First-principles data

RhPdNi$_2$Sn$_2$ (P4mm, #99); HSE06 hybrid DFT (remark: doubtful: it includes the strain energy of another functional's geometry); heat of formation: -0.4 eV/atom
LiH3N3C3Se3Cl (R3m); PBEsol+D3(BJ); calculated E$_g$: 1.0 eV
TaIrGe (P4/nmm, #129); RPA@r2SCAN; total energy with respect to the F-43m-ordered phase: 359.5 meV atom⁻¹
Ge$_2$Te$_3$ (P-31m, #162), +0.5% uniaxial strain along [0001]; r2SCAN+rVV10; mean lateral strain ε$_{lat}$: -0.073 %